{"formula": "baddeleyite-type HfO2", "case": "Nb-Zr pair (Nb_Hf–Zr_Hf), defect charge 0, electron spin 1/2, point symmetry ~C1", "xc": "HSE", "net spin on all the Hf atoms [electrons]": 0.03, "net spin on all the Nb atoms [electrons]": 0.77, "net spin on all the O atoms [electrons]": 0.19, "net spin on all the Zr atoms [electrons]": 0.01}